{"formula": "hexagonal RbB4CN3", "sg": "No. 187", "xc": "r²SCAN+rVV10", "density [g/cm³]": 2.27, "energy above competing phases [meV/atom]": 22, "cohesive energy [eV/atom]": 6.35}
{"formula": "cubic CuFe5O8", "sg": "No. 216", "xc": "r²SCAN+U+rVV10", "density [g/cm³]": 5.23}
{"formula": "triclinic Cu3Zn2O5", "sg": "No. 2", "xc": "r²SCAN", "density [g/cm³]": 5.89, "energy above competing phases [meV/atom]": 59, "cohesive energy [eV/atom]": 3.94}
{"formula": "Ni3CuCd4Zn4", "sg": "Pm", "xc": "r²SCAN+rVV10", "density [g/cm³]": 9.17, "cohesive energy [eV/atom]": 2.69, "states at Fermi level [per eV per atom]": 0.344}
{"formula": "cubic MnAl3Ge", "sg": "No. 216", "xc": "r²SCAN", "density [g/cm³]": 4.45, "energy above competing phases [meV/atom]": 132, "cohesive energy [eV/atom]": 3.62, "states at Fermi level [per eV per atom]": 0.37}
{"formula": "monoclinic W2MoN5", "sg": "No. 7", "xc": "r²SCAN", "density [g/cm³]": 9.89, "cohesive energy [eV/atom]": 6.15, "states at Fermi level [per eV per atom]": 0.08}
{"formula": "orthorhombic HfRu2Te6", "sg": "No. 58", "xc": "r²SCAN+rVV10", "density [g/cm³]": 8.45, "energy above competing phases [meV/atom]": 173, "cohesive energy [eV/atom]": 4.33, "states at Fermi level [per eV per atom]": 0.44}
{"formula": "orthorhombic Gd2SnO5", "sg": "No. 62", "xc": "r²SCAN+rVV10", "density [g/cm³]": 7.33, "energy above competing phases [meV/atom]": 85, "cohesive energy [eV/atom]": 6.36}
{"formula": "monoclinic RuIr2O7", "sg": "No. 15", "xc": "r²SCAN+rVV10", "density [g/cm³]": 9.52, "energy above competing phases [meV/atom]": 47, "cohesive energy [eV/atom]": 5.11, "states at Fermi level [per eV per atom]": 0.32}
{"formula": "cubic NiS", "sg": "No. 225", "xc": "r²SCAN+rVV10", "density [g/cm³]": 5.44, "cohesive energy [eV/atom]": 4.46, "states at Fermi level [per eV per atom]": 0.037, "lab value": "NiS (phase not stated): density 5.5 g/cm³ (298 K, hexagonal), cohesive energy 189 kcal/mol"}
{"formula": "RuVO5", "sg": "C2/c", "xc": "r²SCAN+rVV10", "density [g/cm³]": 4.00, "energy above competing phases [meV/atom]": 57, "cohesive energy [eV/atom]": 5.43}
{"formula": "monoclinic NbCuAu3As3", "sg": "No. 12", "xc": "r²SCAN+rVV10", "density [g/cm³]": 11.61, "energy above competing phases [meV/atom]": 115, "cohesive energy [eV/atom]": 4.08, "states at Fermi level [per eV per atom]": 0.29}
{"formula": "triclinic Au2SiTe3", "sg": "No. 1", "case": "spin polarization neglected", "xc": "r²SCAN+rVV10", "density [g/cm³]": 7.71, "cohesive energy [eV/atom]": 3.32}
{"formula": "orthorhombic Mn2FeGe", "sg": "No. 63", "xc": "r²SCAN", "density [g/cm³]": 7.65, "cohesive energy [eV/atom]": 3.85, "states at Fermi level [per eV per atom]": 0.567}
{"formula": "orthorhombic TaMo2C2", "sg": "No. 62", "xc": "r²SCAN", "density [g/cm³]": 11.05, "energy above competing phases [meV/atom]": 19, "cohesive energy [eV/atom]": 7.22, "states at Fermi level [per eV per atom]": 0.45}
{"formula": "GaHfN", "sg": "P3m1", "xc": "r²SCAN", "density [g/cm³]": 10.53, "energy above competing phases [meV/atom]": 57, "cohesive energy [eV/atom]": 5.89, "states at Fermi level [per eV per atom]": 0.19}